Computed values

Task: estimate the binary-encounter-Bethe (BEB) theory on Hartree-Fock orbitals with an ωB97M-V threshold result for gaseous InBr3(PMe3) (name: tribromo(trimethylphosphine)indium) (remark: not checked against measurements).
Answer: total electron impact ionisation cross-section at 70 eV 26.7 Å², total electron impact ionisation cross-section at 100 eV 25.5 Å², total electron impact ionisation cross-section at 200 eV 19.7 Å², total electron impact ionisation cross-section at 500 eV 11.4 Å² and total electron impact ionisation cross-section at 1000 eV 6.90 Å²